Simulation summary

Gd1 I1 O4 Sb2 [#123] was studied in r²SCAN, where its mass density equals 6.96 g/cm³, its formation energy ΔE_cp relative to the most competing phases equals 26 meV/atom and its cohesive energy equals 4.73 eV atom⁻¹. rubidium copper trichloride (RbCuCl3) [#140] was studied in r2SCAN+rVV10, where its largest local moment equals 0.43 μ_B, its magnetization equals 0.00 T and its energy by which FM order is favored over the best competing order equals -36 meV per magnetic atom.